We ran r²SCAN on r²SCAN+rVV10 geometries on a surface Hf atom (bonded to 6 O; 1.7 Å below the adsorbate-free surface's top heavy atom) beside intact adsorbed Cl2 on aminated monoclinic HfO2(001), with 3.8 bridging NH2 and 3.8 bridging OH per nm² (coverage 0.95 per nm²) (remark: the surface is metastable, as it has a lower form; at best metastable, as a reacted form is lower; a bond of the surface opens) and found that its Bader charge of Hf (ground state) is 2.61 e and its Bader charge of Hf (with the core hole, counting its charge) is 2.75 e.